DFT results

crystal & symmetry & functional & result \\
\hline
phoenicochroite (Pb$_{2}$CrO$_{5}$) & - & r²SCAN & VB1–VB2 splitting 0.25 eV \\
La$_{7}$Pt$_{4}$Au & Cm & r²SCAN & formation enthalpy -1.0 eV atom⁻¹ \\